formula  symmetry  case  functional  remark  result  experiment
PtMoTi2Si4  Pm, #6  +1% (001) biaxial strain  r²SCAN  -  density of states within about 0.2 eV of the Fermi level 0.583 states/eV per atom; energy relative to the unstrained cell 1.678 meV/atom; mean in-plane stress, positive in tension 1.762 GPa  -
Ti5Pt5Ge3Si2  R3m  -  LAK  -  hole mass (harmonic mean over directions) 0.637 m_e  -
In2O  Pn-3m, #224  -  GGA-PBE  -  density of states within about 0.2 eV of the Fermi level 0.550 states/eV per atom; elastic constant C11 57.64 GPa; elastic constant C12 36.36 GPa; elastic constant C44 -10.83 GPa  -
In4PAs3  Cmm2, #35  +2.4% (100) biaxial strain  PET-OMAD-S+D3(BJ) (machine-learned potential)  without LO-TO splitting  top optical phonon 305 cm-1  -
NaHS  P2_1/m, #11  -  HSE06@PBE  -  calculated band gap 4.35 eV  -
K4SbTaO6  P3  -3% uniaxial strain along [0001]  GGA-PBE  -  lowest optical phonon at the zone centre (negative if imaginary) 60.23 cm⁻¹  -
CuScOTe  Pmm2, #25  +2% (001) biaxial strain  GGA-PBEsol  -  energy relative to the unstrained cell 8.522 meV/atom; mean in-plane stress, positive in tension 3.875 GPa  -
Mo6CoAg  Pm-3  +1.6% biaxial strain in the (001) plane  DFT-LDA  -  calculated band gap 0.00 eV  -
CrBaSb2  I4/mmm, #139  at 4 gigapascals  GGA-PBE  -  lattice constant a 4.286 Å; lattice constant c 24.23 Å; density 6.459 g/cm³; mean distance to the nearest neighbour 2.968 Å; shortest distance from Sb to its first shell of neighbours 2.703 Å; longest distance from Sb to its first shell of neighbours 3.030 Å  -
SiGe3  P-6m2, #187  +2% axial strain along [1-100] at fixed cross-section  MACE-MPA-0 (machine-learned potential)  without LO-TO splitting  top optical phonon 383 cm-1  -
dhcp Pd  P6_3/mmc, #194  -  EAM (force field)  -  shear modulus (Hill average) 49.38 GPa; Young's modulus (Hill average) 136.5 GPa; elastic constant C11 273.6 GPa; elastic constant C12 172.4 GPa; elastic constant C13 140.8 GPa; elastic constant C33 287.5 GPa  Pd (Fm-3m): shear modulus 44.1 GPa (polycrystal, 293 K), Young's modulus 121 GPa (isotropic mean value)
Li3FeF6  R-3  -  PBE+U  -  largest spin moment on one atom 4.420 μB  -
InGaPSb  Pm  -  SevenNet-0 (machine-learned potential)  -  volume 28.1 Å³/atom  -
ZnMgSe2  Cm, #8  -2.4% strain applied along the [001] axis  GGA-PBEsol  -  lattice constant a 15.08 Å; lattice constant b 4.129 Å; lattice constant c 6.938 Å; density 4.273 g/cm³; mean distance to the nearest neighbour 2.468 Å; shortest distance from Mg to its first shell of neighbours 2.531 Å  -
CdNaC12  P6/mmm, #191  -  GFN1-xTB (tight binding)  -  volume 12.5 Å³/atom  -
SrCaO2  Pnma  -  GGA-PBE  -  mean electron mass 0.43 m_e  -